Calculated properties

[r²SCAN+rVV10//rev-vdW-DF2] reaction Ru(tmm)* + O* → Ru(CH2C(CH)CH2)* + OH* on Ru(10-11), tmm: trimethylenemethane (remark: the same calculation in rev-vdW-DF2 missed its lab check): Ea relative to separately adsorbed reactants = 1.46 eV
[RPBE//rev-vdW-DF2] the reaction cyclo[CH(O)CHCHCHCHCH]* + O* → cyclo[CCHCH(O)CHCHCH]* + OH* on Mo(321): Ea relative to separately adsorbed reactants = 1.63 eV